Relaxed structures from a DFT study of HfCp(NMe2)3 adsorbed on bare Cu(100)

They can include metastable forms and reference structures, such as a clean host or a free molecule. Learned potentials proposed many of the starting structures, and made any amorphous part.

A slab (C11Cu64H23HfN3), relaxed in r2SCAN+rVV10 with the first 32 atoms held:
102
Lattice="10.07 0 0 0 10.07 0 0 0 29" pbc="T T F"
Cu 1.259 1.259 5
Cu 3.776 1.259 5
Cu 6.294 1.259 5
Cu 8.811 1.259 5
Cu 1.259 3.776 5
Cu 3.776 3.776 5
Cu 6.294 3.776 5
Cu 8.811 3.776 5
Cu 1.259 6.294 5
Cu 3.776 6.294 5
Cu 6.294 6.294 5
Cu 8.811 6.294 5
Cu 1.259 8.811 5
Cu 3.776 8.811 5
Cu 6.294 8.811 5
Cu 8.811 8.811 5
Cu 0 0 6.78
Cu 2.518 0 6.78
Cu 5.035 0 6.78
Cu 7.553 0 6.78
Cu 0 2.518 6.78
Cu 2.518 2.518 6.78
Cu 5.035 2.518 6.78
Cu 7.553 2.518 6.78
Cu 0 5.035 6.78
Cu 2.518 5.035 6.78
Cu 5.035 5.035 6.78
Cu 7.553 5.035 6.78
Cu 0 7.553 6.78
Cu 2.518 7.553 6.78
Cu 5.035 7.553 6.78
Cu 7.553 7.553 6.78
Cu 1.272 1.28 8.538
Cu 3.787 1.27 8.55
Cu 8.803 1.255 8.533
Cu 6.277 3.758 8.546
Cu 3.772 6.286 8.533
Cu 3.796 8.825 8.539
Cu 6.283 1.238 8.551
Cu 1.225 3.829 8.595
Cu 3.756 3.765 8.551
Cu 8.817 3.813 8.579
Cu 1.193 6.312 8.648
Cu 6.33 6.299 8.579
Cu 8.828 8.747 8.648
Cu 1.25 8.804 8.583
Cu 6.345 8.777 8.595
Cu 8.827 6.311 8.681
Cu 0.003 0.085 10.246
Cu 10.064 2.539 10.241
Cu 5.052 7.546 10.24
Cu 2.598 7.556 10.246
Cu 2.533 0.016 10.252
Cu 5.031 0.001 10.277
Cu 2.519 2.514 10.277
Cu 5.032 2.514 10.301
Cu 7.539 2.473 10.257
Cu 4.991 5.021 10.256
Cu 7.469 4.95 10.283
Cu 2.513 5.051 10.271
Cu 7.568 10.064 10.271
Cu 9.937 5.137 10.595
Cu 7.648 7.417 10.594
Cu 0.109 7.669 10.588
H 0.93 0.129 12.407
H 9.205 2.74 12.42
H 5.241 6.685 12.422
H 2.622 8.489 12.397
H 1.408 3.314 12.524
H 5.819 8.951 12.516
N 9.915 4.723 12.689
H 1.955 4.973 12.663
N 7.225 7.386 12.688
H 7.476 9.496 12.68
H 7.955 3.909 12.805
H 6.409 5.426 12.784
N 0.571 8.149 12.771
H 2.244 6.849 12.938
H 9.344 9.827 12.901
C 8.992 3.638 13.028
C 1.198 4.271 13.025
C 6.141 6.46 13.021
C 6.77 8.737 13.027
C 1.977 7.897 13.072
C 0.317 9.556 13.064
Hf 9.203 6.694 13.216
H 9.069 3.351 14.086
H 1.344 4.122 14.104
H 5.861 6.525 14.083
H 2.221 8.202 14.1
H 6.607 8.874 14.105
H 0.594 9.8 14.1
H 7.505 4.974 15.379
C 8.262 5.743 15.425
H 0.082 4.581 15.502
C 9.658 5.538 15.485
C 0.222 6.791 15.537
C 8.037 7.135 15.485
H 7.073 7.615 15.502
C 9.28 7.787 15.536
H 1.285 6.958 15.598
H 9.432 8.854 15.595

A slab (C11Cu64H23HfN3), relaxed in r2SCAN+rVV10 with the first 32 atoms held:
102
Lattice="10.07 0 0 0 10.07 0 0 0 29" pbc="T T F"
Cu 1.259 1.259 5
Cu 3.776 1.259 5
Cu 6.294 1.259 5
Cu 8.811 1.259 5
Cu 1.259 3.776 5
Cu 3.776 3.776 5
Cu 6.294 3.776 5
Cu 8.811 3.776 5
Cu 1.259 6.294 5
Cu 3.776 6.294 5
Cu 6.294 6.294 5
Cu 8.811 6.294 5
Cu 1.259 8.811 5
Cu 3.776 8.811 5
Cu 6.294 8.811 5
Cu 8.811 8.811 5
Cu 0 0 6.78
Cu 2.518 0 6.78
Cu 5.035 0 6.78
Cu 7.553 0 6.78
Cu 0 2.518 6.78
Cu 2.518 2.518 6.78
Cu 5.035 2.518 6.78
Cu 7.553 2.518 6.78
Cu 0 5.035 6.78
Cu 2.518 5.035 6.78
Cu 5.035 5.035 6.78
Cu 7.553 5.035 6.78
Cu 0 7.553 6.78
Cu 2.518 7.553 6.78
Cu 5.035 7.553 6.78
Cu 7.553 7.553 6.78
Cu 1.258 6.286 8.549
Cu 1.271 8.82 8.549
Cu 8.816 8.814 8.548
Cu 1.235 1.284 8.61
Cu 3.769 1.253 8.555
Cu 6.297 1.269 8.552
Cu 8.833 1.294 8.6
Cu 1.224 3.748 8.599
Cu 3.773 3.775 8.55
Cu 6.323 3.798 8.595
Cu 8.807 3.776 8.645
Cu 3.787 6.3 8.553
Cu 6.318 6.269 8.61
Cu 8.787 6.263 8.594
Cu 3.777 8.81 8.551
Cu 6.286 8.805 8.55
Cu 5.044 0.007 10.291
Cu 7.542 0.003 10.257
Cu 2.542 2.521 10.285
Cu 5.026 2.511 10.276
Cu 2.521 5.04 10.269
Cu 4.998 5.018 10.275
Cu 0.04 5.069 10.325
Cu 2.516 7.546 10.287
Cu 0.018 7.55 10.254
Cu 5.017 7.579 10.28
Cu 7.555 7.595 10.273
Cu 10.068 10.03 10.272
Cu 2.549 10.051 10.279
Cu 7.507 2.488 10.357
Cu 9.978 2.6 10.584
Cu 7.617 4.962 10.565
H 0.916 0.249 12.138
H 5.534 6.486 12.335
H 7.436 7.522 12.428
H 9.245 0.344 12.548
H 5.316 4.736 12.509
N 7.341 5.402 12.543
H 2.314 1.885 12.581
N 0.218 2.204 12.588
H 0.744 5.266 12.642
H 9.007 6.722 12.585
H 1.843 3.579 12.688
C 0.158 0.758 12.78
H 6.999 0.759 12.814
C 5.924 5.583 12.843
C 7.969 6.671 12.908
C 1.571 2.58 13.016
H 5.457 2.882 13.102
Hf 8.546 3.552 13.155
C 7.107 1.5 13.596
C 6.288 2.64 13.746
C 0.701 5.466 13.725
H 0.434 0.467 13.805
H 0.593 6.555 13.827
H 5.741 5.737 13.917
H 7.921 6.848 13.994
H 1.675 2.524 14.111
H 1.677 5.188 14.149
N 9.674 4.762 14.368
C 8.061 1.513 14.636
H 8.819 0.773 14.82
C 6.744 3.363 14.877
H 6.331 4.284 15.258
C 7.838 2.656 15.424
C 9.577 5.224 15.738
H 9.65 6.32 15.778
H 8.629 4.95 16.196
H 8.412 2.927 16.294
H 0.322 4.829 16.363

The free adsorbate (C11H23HfN3), relaxed in r2SCAN+rVV10:
38
C11H23HfN3
Hf 0.015 -0.045 0.308
C 1.147 -0.325 2.532
C 0.39 0.869 2.639
C -0.976 0.522 2.596
C -1.067 -0.886 2.465
C 0.245 -1.409 2.437
H 2.225 -0.389 2.53
H 0.794 1.866 2.721
H -1.806 1.212 2.637
H -1.976 -1.464 2.397
H 0.51 -2.45 2.332
C 0.892 2.834 -0.158
N 1.162 1.452 -0.488
C 2.318 1.336 -1.348
H 1.719 3.301 0.402
H 0.735 3.439 -1.065
H -0.014 2.924 0.449
H 2.497 0.292 -1.611
H 2.181 1.9 -2.284
H 3.23 1.73 -0.87
C -3.191 0.3 0.021
N -1.834 0.322 -0.474
C -1.823 0.758 -1.864
H -3.229 -0.022 1.06
H -3.659 1.294 -0.045
H -3.819 -0.386 -0.566
H -2.25 1.765 -1.974
H -0.805 0.781 -2.261
H -2.416 0.081 -2.498
C -0.039 -2.413 -1.743
N 0.68 -1.662 -0.736
C 1.949 -2.287 -0.431
H 0.53 -2.47 -2.683
H -0.229 -3.448 -1.419
H -1.002 -1.947 -1.956
H 1.824 -3.314 -0.053
H 2.499 -1.718 0.324
H 2.592 -2.346 -1.322

A slab (C11Cu64H23HfN3), relaxed in rev-vdW-DF2 with the first 32 atoms held:
102
Lattice="10.204 0 0 0 10.204 0 0 0 29.3857" pbc="T T F"
Cu 1.276 1.276 5.067
Cu 3.826 1.276 5.067
Cu 6.378 1.276 5.067
Cu 8.928 1.276 5.067
Cu 1.276 3.826 5.067
Cu 3.826 3.826 5.067
Cu 6.378 3.826 5.067
Cu 8.928 3.826 5.067
Cu 1.276 6.378 5.067
Cu 3.826 6.378 5.067
Cu 6.378 6.378 5.067
Cu 8.928 6.378 5.067
Cu 1.276 8.928 5.067
Cu 3.826 8.928 5.067
Cu 6.378 8.928 5.067
Cu 8.928 8.928 5.067
Cu 0 0 6.87
Cu 2.551 0 6.87
Cu 5.102 0 6.87
Cu 7.653 0 6.87
Cu 0 2.551 6.87
Cu 2.551 2.551 6.87
Cu 5.102 2.551 6.87
Cu 7.653 2.551 6.87
Cu 0 5.102 6.87
Cu 2.551 5.102 6.87
Cu 5.102 5.102 6.87
Cu 7.653 5.102 6.87
Cu 0 7.653 6.87
Cu 2.551 7.653 6.87
Cu 5.102 7.653 6.87
Cu 7.653 7.653 6.87
Cu 1.291 1.295 8.646
Cu 8.92 1.272 8.638
Cu 3.824 6.368 8.64
Cu 3.847 8.943 8.646
Cu 3.837 1.286 8.662
Cu 6.365 1.255 8.66
Cu 3.806 3.815 8.662
Cu 6.358 3.809 8.653
Cu 1.242 3.878 8.706
Cu 8.937 3.866 8.692
Cu 6.416 6.387 8.692
Cu 1.266 8.917 8.69
Cu 6.43 8.895 8.705
Cu 1.206 6.391 8.758
Cu 8.944 6.393 8.797
Cu 8.943 8.858 8.758
Cu 2.564 0.013 10.388
Cu 0.003 0.076 10.368
Cu 2.55 2.55 10.414
Cu 5.099 2.548 10.438
Cu 7.64 2.508 10.386
Cu 10.199 2.565 10.369
Cu 7.566 5.02 10.411
Cu 2.545 5.119 10.404
Cu 5.058 5.09 10.392
Cu 5.12 7.647 10.372
Cu 2.631 7.655 10.368
Cu 5.1 10.203 10.413
Cu 7.671 10.2 10.399
Cu 10.07 5.207 10.745
Cu 7.764 7.518 10.748
Cu 0.115 7.763 10.721
H 0.969 0.079 12.579
H 9.275 2.832 12.576
H 5.382 6.809 12.602
H 2.665 8.567 12.603
H 1.363 3.386 12.68
H 5.989 9.089 12.664
H 8.02 4.024 12.935
N 10.006 4.808 12.886
H 1.924 5.041 12.935
N 7.377 7.501 12.891
H 7.662 9.617 12.883
H 6.54 5.538 13.008
N 0.608 8.235 13.005
H 2.276 6.908 13.115
H 9.523 9.93 13.148
C 9.052 3.733 13.188
C 1.146 4.322 13.232
C 6.276 6.586 13.223
C 6.928 8.864 13.208
C 2.02 7.963 13.278
C 0.374 9.653 13.277
Hf 9.351 6.798 13.439
H 9.092 3.433 14.254
H 1.255 4.106 14.313
H 5.979 6.675 14.287
H 2.285 8.243 14.319
H 6.727 9.006 14.288
H 0.692 9.92 14.306
H 7.545 5.162 15.6
C 8.357 5.884 15.646
H 10.171 4.59 15.714
C 9.739 5.585 15.7
C 8.223 7.295 15.708
H 7.287 7.842 15.732
C 0.255 6.798 15.754
H 1.336 6.895 15.808
C 9.514 7.863 15.763
H 9.74 8.924 15.829

A slab (C11Cu64H23HfN3), relaxed in vdW-DF2 with the first 32 atoms held:
102
Lattice="10.6168 0 0 0 10.6168 0 0 0 30.5747" pbc="T T F"
Cu 1.327 1.327 5.272
Cu 3.981 1.327 5.272
Cu 6.636 1.327 5.272
Cu 9.289 1.327 5.272
Cu 1.327 3.981 5.272
Cu 3.981 3.981 5.272
Cu 6.636 3.981 5.272
Cu 9.289 3.981 5.272
Cu 1.327 6.636 5.272
Cu 3.981 6.636 5.272
Cu 6.636 6.636 5.272
Cu 9.289 6.636 5.272
Cu 1.327 9.289 5.272
Cu 3.981 9.289 5.272
Cu 6.636 9.289 5.272
Cu 9.289 9.289 5.272
Cu 0 0 7.148
Cu 2.655 0 7.148
Cu 5.308 0 7.148
Cu 7.963 0 7.148
Cu 0 2.655 7.148
Cu 2.655 2.655 7.148
Cu 5.308 2.655 7.148
Cu 7.963 2.655 7.148
Cu 0 5.308 7.148
Cu 2.655 5.308 7.148
Cu 5.308 5.308 7.148
Cu 7.963 5.308 7.148
Cu 0 7.963 7.148
Cu 2.655 7.963 7.148
Cu 5.308 7.963 7.148
Cu 7.963 7.963 7.148
Cu 1.33 1.327 9.034
Cu 3.981 1.327 9.036
Cu 6.631 1.329 9.032
Cu 9.289 1.329 9.034
Cu 1.329 3.982 9.034
Cu 3.98 3.976 9.031
Cu 6.634 3.978 9.03
Cu 9.29 3.98 9.032
Cu 1.329 6.633 9.034
Cu 3.983 6.637 9.034
Cu 6.634 6.637 9.035
Cu 9.292 6.633 9.033
Cu 1.331 9.294 9.033
Cu 3.983 9.291 9.035
Cu 6.631 9.288 9.034
Cu 9.292 9.296 9.031
Cu 7.949 0.002 10.842
Cu 5.306 5.297 10.848
Cu 7.955 5.304 10.847
Cu 0.007 7.97 10.841
Cu 7.978 7.965 10.844
Cu 0.006 0.005 10.855
Cu 5.306 0.003 10.866
Cu 0 2.655 10.853
Cu 2.654 2.654 10.861
Cu 5.309 2.651 10.863
Cu 7.961 2.655 10.86
Cu 2.661 5.308 10.853
Cu 10.615 5.302 10.851
Cu 2.653 7.964 10.858
Cu 5.306 7.966 10.855
Cu 2.657 10.616 10.864
H 10.436 5.46 13.225
H 5.742 7.813 13.252
H 10.254 10.608 13.282
H 6.67 6.482 13.96
H 0.494 6.917 13.971
H 8.622 10.499 13.959
C 0.021 5.961 14.194
C 6.107 7.384 14.206
C 9.679 10.539 14.226
H 8.509 4.335 14.281
H 5.878 10.076 14.285
H 1.497 9.427 14.387
H 0.743 5.322 14.73
H 9.869 0.859 14.777
H 5.211 7.097 14.782
N 6.939 8.347 14.93
N 9.399 6.147 14.954
N 10.075 9.357 14.995
C 8.758 4.848 15.222
C 6.183 9.575 15.218
C 0.896 9.402 15.31
H 9.418 4.178 15.798
H 7.83 4.974 15.784
Hf 8.782 7.943 15.814
H 5.267 9.366 15.794
H 6.787 10.284 15.79
H 1.203 8.519 15.877
H 1.159 10.294 15.9
H 7.641 5.882 18.107
C 8.141 6.838 18.116
C 7.509 8.113 18.118
H 6.444 8.29 18.092
H 10.304 6.271 18.185
C 9.551 7.045 18.166
C 9.788 8.445 18.184
H 0.135 8.928 18.232
C 8.523 9.108 18.153
H 8.368 10.176 18.169
